Calculated properties

With HISS, we obtain for an oxygen vacancy close to the interface between amorphous Al$_2$O$_3$ and ($\bar{2}$01) β-Ga$_2$O$_3$ (6.0 Å into the β-Ga2O3 from interface 2, at a site bonded to 4 Ga) (remark: one site in one model; the same calculation in HSE06 missed its lab check) a (+2/0) CTL referenced to the VBM of β-Ga$_2$O$_3$ of 4.18 eV.
Calculations on an oxygen vacancy close to the interface between amorphous SiO$_2$ and ($\bar{2}$01) β-Ga$_2$O$_3$ (1.4 Å into the amorphous SiO2 from interface 1, at a site bonded to 2 Si) with HSE (remark: one site in one model; a metastable level; this method missed its lab check) yield a (+1/0) CTL referenced to the VBM of β-Ga$_2$O$_3$ of 2.53 eV, a transition level below conduction band of β-Ga2O3 (+1/0) of 1.66 eV, a thermodynamic charge-state transition energy (+1/0) measured from the valence band top of amorphous SiO$_2$ of 3.35 eV and a (+1/0) charge transition level below the CBM of amorphous SiO$_2$ of 4.12 eV.